Computed values

| compound | symmetry | system | functional | remark | result |
|---|---|---|---|---|---|
| InBF4 | Pnma | (210) surface | r2SCAN+rVV10 | perhaps lowered by a distortion | surface energy per unit area 0.16 J/m^2 |
| KCa2La5Eu4 | P-3m1 | - | r2SCAN+rVV10 | - | density ρ 4.79 g/cm^3; formation energy ΔE_cp relative to the most competing phases 36 meV per atom; E_coh 2.97 eV atom⁻¹; DOS(E_F) 1.09 per eV per atom |